DFT results

crystal & symmetry & system & method & remark & result \\
\hline
Sr₄SbNTe & Cmcm, orthorhombic & - & r2SCAN+rVV10 & - & mean on site force constant (Sr) 74 N/m; mean on site force constant (Sb) 65 N/m; mean on site force constant (N) 101 N/m; mean on site force constant (Te) 55 N/m \\
Bi₄CaS₇ & Cm, monoclinic & p-type conduction & r2SCAN+SOC & The undoped crystal's own electrons and holes change the coefficient by 10 μV/K or more up to 10¹⁹ per cm³ at 900 K, and the second set's often at heavier doping and lower temperature too. Those values, of which some even have their sign reversed, hang on the gap, and on giving electrons and holes the same relaxation time. r2SCAN usually makes a gap too narrow. HSE06 gives these bands a gap of 1.00 eV & Seebeck coefficient at 300 K (doping 1e+18 per cm³) 416 μV/K; Seebeck coefficient at 300 K (doping 1e+19 per cm³) 233 μV/K; Seebeck coefficient at 300 K (doping 1e+20 per cm³) 132 μV/K; Seebeck coefficient at 300 K (doping 1e+21 per cm³) 70 μV/K \\
InCaF₅ & C2/c, monoclinic & electrons as charge carriers & HSE06+SOC & - & Seebeck coefficient at 300 K (doping 1e+18 per cm³) -435 μV/K; Seebeck coefficient at 300 K (doping 1e+19 per cm³) -242 μV/K; Seebeck coefficient at 300 K (doping 1e+20 per cm³) -85 μV/K \\
La₃TeO₉B & P6₃, hexagonal & p-type conduction & r2SCAN+SOC & The holes are so heavy that they may hop rather than move in bands, which the calculation assumes & Seebeck coefficient at 900 K (doping 1e+18 per cm³) 890 μV/K; Seebeck coefficient at 900 K (doping 1e+19 per cm³) 691 μV/K; Seebeck coefficient at 900 K (doping 1e+20 per cm³) 493 μV/K; Seebeck coefficient at 900 K (doping 1e+21 per cm³) 295 μV/K \\
ScAl(BO3)2 & R-3 & electrons & r2SCAN+SOC & - & Seebeck coefficient at 300 K (doping 1e+18 per cm³) -757 μV/K; Seebeck coefficient at 300 K (doping 1e+19 per cm³) -559 μV/K; Seebeck coefficient at 300 K (doping 1e+20 per cm³) -362 μV/K; Seebeck coefficient at 300 K (doping 1e+21 per cm³) -177 μV/K \\
RhNb & P4/mmm, tetragonal & - & r²SCAN & - & percent change of axes for 1 percent of volume (a) 0.36; percent change of axes for 1 percent of volume (c) 0.28 \\
In₂S₃ & R-3c, rhombohedral & - & r²SCAN & - & band gap's slope at 300 K (by vibrations at a fixed lattice) -0.34 meV/K; band gap's zero point shift (by vibrations at a fixed lattice) -96 meV; band gap's shift at 300 K (by vibrations at a fixed lattice) -161 meV \\
NbPr₃O₄Cl₆ & P6₃/m, hexagonal & - & r²SCAN & has imaginary modes & most imaginary phonon frequency -108 cm-1; highest phonon frequency 876 cm-1 \\